Computed values

Compound & Theory & Remark & Result & measured \\
\hline
Ni (001) coating on La$_2$SiO$_5$ (100) & r2SCAN+rVV10 with HSE06 band edges & - & Φ$_{Bn}$ 2.55 eV & - \\
Sb on GaAs(110) & r2SCAN with HSE06 band edges & this method failed a lab check: a barrier's change between two contacts on one III–V crystal; this method failed a lab check: a barrier's change between two nitrides or other such compounds on Si or Ge & Φ$_{Bn}$ 0.605 eV; Φ$_{Bp}$ 0.621 eV & Sb on GaAs: Schottky barrier for electrons = 0.86 eV (300 K, n-type, highest reported value), Schottky barrier for holes = 0.58 eV (p-type, 0.4 ML Ga interlayer) \\
Bi$_2$GeO$_5$ (100) contacted by K (100) & r2SCAN+rVV10 with HSE06 band edges & this method failed a lab check: a barrier's change between two metals on one substrate & Φ$_{Bn}$ 0.562 eV; Φ$_{Bp}$ 2.97 eV & - \\
trigonal La$_2$O$_3$ (0001) contacted by Ti (0001) & r2SCAN+rVV10 with HSE06 band edges & this method failed a lab check: a barrier's change between two metals on one substrate & Φ$_{Bn}$ 0.901 eV; Φ$_{Bp}$ 4.37 eV & - \\
Ag(111) on Ta2O5(100) (B-type pentoxide structure) & r2SCAN+rVV10 with HSE06 band edges & - & Φ$_{Bn}$ 0.467 eV & - \\
HgF$_2$ (110) contacted by Nb$_3$Al$_2$C (110) & r2SCAN+rVV10 with HSE06 band edges & this method failed a lab check: a barrier's change between two metals on one substrate & Φ$_{Bn}$ -0.291 eV; Φ$_{Bp}$ 2.78 eV & - \\
Pm-3m BaMoO3(100) on Fm-3m CaS(100) & r2SCAN+rVV10 with HSE06 band edges & this method failed a lab check: a barrier's change between two metals on one substrate & Φ$_{Bn}$ 1.34 eV; Φ$_{Bp}$ 2.06 eV & - \\
Fm-3m Ir(111) on P-3m1 MgCl2(0001) & r2SCAN+rVV10 with HSE06 band edges & this method failed a lab check: a barrier's change between two metals on one substrate & Φ$_{Bn}$ 3.00 eV; Φ$_{Bp}$ 4.00 eV & - \\
monolayer Sb$_2$Te$_3$ in contact with NiSi$_2$ (110) & r2SCAN+rVV10 with HSE06 band edges & this method failed a lab check: a barrier's change between two contacts, against spectra & Φ$_{Bn}$ -0.107 eV; Φ$_{Bp}$ 0.841 eV & - \\
InGaAs$_2$ (110) contacted by PtSi & r2SCAN with HSE06 band edges & this method failed a lab check: a barrier's change between two contacts on one III–V crystal; this method failed a lab check: a barrier's change between two nitrides or other such compounds on Si or Ge & Φ$_{Bn}$ -0.0453 eV; Φ$_{Bp}$ 0.564 eV & - \\
SnF$_4$ (001) contacted by TiAl (110) & r2SCAN+rVV10 with HSE06 band edges & this method failed a lab check: a barrier's change between two metals on one substrate & Φ$_{Bn}$ -0.106 eV; Φ$_{Bp}$ 5.65 eV & - \\
t-ZrO$_2$ (001) contacted by Mo$_3$Te$_4$ (10$\bar{1}$1) & r2SCAN+rVV10 with HSE06 band edges & this method failed a lab check: a barrier's change between two metals on one substrate & Φ$_{Bn}$ 2.18 eV; Φ$_{Bp}$ 3.51 eV & - \\
RuAl (110) coating on MgO (001) & r2SCAN+rVV10 with HSE06 band edges & - & Φ$_{Bn}$ 3.31 eV & - \\
MgF$_2$ (100) contacted by Au (111) & r2SCAN+rVV10 with HSE06 band edges & this method failed a lab check: a barrier's change between two metals on one substrate & Φ$_{Bn}$ 3.39 eV; Φ$_{Bp}$ 6.24 eV & - \\
ZnGa$_2$Se$_4$ (001) contacted by Au (100) & r2SCAN+rVV10 with HSE06 band edges & this method failed a lab check: a barrier's change between two metals on one substrate & Φ$_{Bn}$ 1.49 eV; Φ$_{Bp}$ 0.934 eV & - \\
P-6m2 MoP(0001) on 4H SiC(0001)A, fit 3 & r2SCAN+rVV10 with HSE06 band edges & this method failed a lab check: a barrier's change between two metals on one substrate & Φ$_{Bn}$ 1.63 eV; Φ$_{Bp}$ 1.51 eV & - \\